With PET-OMAD-S (machine-learned potential), we obtain for ordered CdS0.5Te0.5 [No. 156] an elastic stiffness coefficient c44 of 8.75 GPa, a Poisson's ratio (Voigt–Reuss–Hill average) of 0.384, an aggregate compressional wave velocity VP of 3.408 km s⁻¹, a S-wave velocity of the polycrystalline material of 1.478 km s⁻¹ and a θD from the mean sound velocity of 161.4 K.

With PET-OMAD-S (machine-learned potential), we obtain for ordered Cd0.5Hg0.5Se [No. 160] an elastic stiffness coefficient c44 of 12.55 GPa, a Poisson's ratio (Voigt–Reuss–Hill average) of 0.369, an aggregate compressional wave velocity VP of 3.198 km s⁻¹, a S-wave velocity of the polycrystalline material of 1.457 km s⁻¹ and a θD from the mean sound velocity of 160.2 K.